Calculated properties

crystal & space group & method & ΔHf [eV/atom] \\
\hline
orthorhombic MoUC2 & Pnma & r²SCAN & -0.38 \\
hexagonal GaPtHf & P-62c & r²SCAN & -1.04 \\
orthorhombic KC8Br & Pmmm & r²SCAN & -0.36 \\
CdClF & R-3m & r²SCAN & -1.85 \\